Computed values

Q: What does DFT (r2SCAN) give for As substituting for Sn in LaScNi2Sn2 (P-3m1) (12.5% As)?
A: The density of states within about 0.4 eV of the Fermi level is 0.497 states/eV per atom.

Task: estimate the hybrid DFT (HSE06) result for ordered Ta0.5Nb2.5B4 (C2).
Answer: density of states within about 0.4 eV of the Fermi level 0.243 states/eV per atom and energy of mixing from Ta3B4 and Nb3B4 in the Immm structure -4.300 meV/atom

Q: What does TASK give for hexagonal tantalum heminitride (P-31m)?
A: The density of states within about 0.4 eV of the Fermi level is 0.324 states/eV per atom.

Task: estimate the OFR2 result for the S_Cl defect in Fr2TaCl6 (Fm-3m) (1 out of 24).
Answer: density of states within about 0.4 eV of the Fermi level 0.726 states/eV per atom

Task: estimate the hybrid DFT (HSE06) result for Zr3Nb4N7 (Cm).
Answer: density of states within about 0.4 eV of the Fermi level 0.220 states/eV per atom

Q: What does DFT-PBEsol give for the Al_Ge defect (site 3 of 3) in ordered Sn0.25Ge0.75 (R-3m) (x_Al = 16.7%)?
A: The density of states within about 0.4 eV of the Fermi level is 0.209 states/eV per atom.

Task: estimate the DFT (r2SCAN) result for Nb2V3Al (R-3m).
Answer: density of states within about 0.4 eV of the Fermi level 1.047 states/eV per atom

Task: estimate the vdW-DF3-opt2 result for CaCuO2 (P4/mmm).
Answer: density of states within about 0.4 eV of the Fermi level 0.180 states/eV per atom